Calculated properties

MgNiRhO4 (space group Imma)
functional: r²SCAN
spin wave stiffness: 561 meV Å²
exchange stiffness: 3.0 pJ/m

Sr2ZnPtO6 (space group I4/m)
functional: r²SCAN
spin wave stiffness: 235 meV Å²
exchange stiffness: 1.5 pJ/m